Simulation summary

r2SCAN+D3(BJ)-ATM gives Zr2Ta3Nb3O12 in P1 (remark: doubtful: it includes the strain energy of another functional's geometry) a ΔE_mix vs. R-3 ZrNb3O6 and R-3 ZrTa3O6 of -3.668 meV atom⁻¹.